Crystal & Space group & Case & Method & Remark & Result \\
\hline
monoclinic HfO2 & P2_1/c & substitutional carbon impurity at the oxygen site, 3-coordinate O site, mean O–Hf bond length 2.08 Å, spin-only moments 1 μB (charge +5) and 0 μB (charge +4) & DD-r²SCAN & it has rearranged away from the named sites; one charge is never the lowest (negative U); one vibration describes it poorly; the host also self-traps holes; from an extrapolated curve; such barriers missed their lab check, and real ones can be far lower & classical capture barrier from the configuration-coordinate curves (hole capture at charge +4) 0.36 eV; Marcus capture barrier (hole capture at charge +4) 0.10 eV \\
beta-Si3N4 & P6_3/m & substitutional germanium impurity at the nitrogen site, at the N site with 3 Si neighbors (average distance 1.74 Å), spin moment 0 μB in the +3 charge state and 1 μB in the +2 charge state, with the +2 charge state in a metastable structure & DD-r²SCAN & it has rearranged away from the named sites; one charge is never the lowest (negative U); such barriers missed their lab check, and real ones can be far lower & classical capture barrier from the configuration-coordinate curves (hole capture at charge +2) 0.04 eV; Marcus capture barrier (hole capture at charge +2) 0.01 eV \\
hexagonal GaN & - & substitutional tantalum impurity at the gallium site, spin state with total moment 0 μB for defect charge +2 and 1 μB for defect charge +1 & HSE06 & such barriers missed their lab check, and real ones can be far lower & classical capture barrier from the configuration-coordinate curves (electron capture at charge +2) 0.06 eV; classical capture barrier from the configuration-coordinate curves (hole capture at charge +1) 1.99 eV \\